Computed values

Crystal & Space group & Case & Theory & Remark & Change in the rigid work of separation per Si atom (from the pure crystal's) [eV] & Peak traction (in rigid separation, estimated at r2SCAN's peak opening) [GPa] & Relative change in the peak traction (from the pure crystal's, estimated at r2SCAN's peak opening) [%] \\
\hline
aluminium nitride & P6_3mc, No. 186 & cleavage along a (10-10) plane doped with Si at Al sites, B4 structure, planar density of silicon atoms 1.62/nm², equivalent to 1 in 4 primitive cells of the plane, zero net cell charge, atomic layers 1.79 Å apart at the cleavage plane, each half ending in Al and N & r²SCAN+rVV10 on r²SCAN geometries & not checked against measurements & -2.84 & 42.0 & -7.4 \\